Sn3Ge5 in Pmm2, neutral Ge vacancy (site 3 of 3), 32-atom cell, Sn-rich; r2SCAN; ΔE$_{f}$: 1.42 eV
Pb6S4SeTe in Cm, neutral Pb vacancy (next to 3 S and 2 Te), 36-atom cell, from the pure elements; r2SCAN+rVV10; ΔE$_{f}$: 2.32 eV
SrInBi2 in P4/mmm, neutral In interstitial, 32-atom cell, from the pure elements; PBEsol; ΔE$_{f}$: 0.83 eV
NaTi$_{5}$Se$_{8}$ in C2/m, no. 12, neutral point defect V$_{Se}$ (site 3 of 4), 28 atoms per supercell, pure elements as reference; PBEsol; ΔE$_{f}$: 3.35 eV
Y2PbTe4 in P-1, neutral H interstitial, 35-atom cell, from the pure elements; r2SCAN (remark: doubtful: it includes the strain energy of another functional's geometry); ΔE$_{f}$: 1.49 eV
filled skutterudite PrRu4P12, neutral P-on-Ru antisite, 34-atom supercell, referenced to the pure elements; PBEsol; ΔE$_{f}$: 2.88 eV
In$_{3}$Al$_{3}$PAs$_{5}$ in P1, no. 1, neutral point defect Al$_{i}$, 36 atoms per supercell, pure elements as reference; PBEsol (remark: doubtful); ΔE$_{f}$: 2.67 eV
CrIn2Se4 in Imma, neutral In-on-Cr antisite, 28-atom cell, from the pure elements; PET-OMat-S (machine-learned potential); ΔE$_{f}$: 0.10 eV
SrLa$_{2}$AlO in P4/mmm, no. 123, neutral point defect La$_{i}$, 30 atoms per supercell, pure elements as reference; r2SCAN+SOC (remark: doubtful: it includes the strain energy of another functional's geometry); ΔE$_{f}$: 2.94 eV
Mg$_{2}$Cd$_{4}$S$_{3}$Se$_{3}$ in P3m1, no. 156, neutral point defect V$_{Se}$ (next to 1 Cd and 3 Mg), 48 atoms per supercell, pure elements as reference; PET-OMAD-S (machine-learned potential); ΔE$_{f}$: 3.23 eV
Hf2V3Rh in R-3m, neutral V-on-Rh antisite, 24-atom cell, from the pure elements; optB88-vdW (remark: doubtful: it includes the strain energy of another functional's geometry); ΔE$_{f}$: 1.70 eV
Rb$_{2}$Mo$_{3}$As$_{3}$ in P$\bar{6}$m2, no. 187, neutral point defect V$_{Rb}$ (site 1 of 2), 32 atoms per supercell, pure elements as reference; MACE-MPA-0 (machine-learned potential); ΔE$_{f}$: 1.23 eV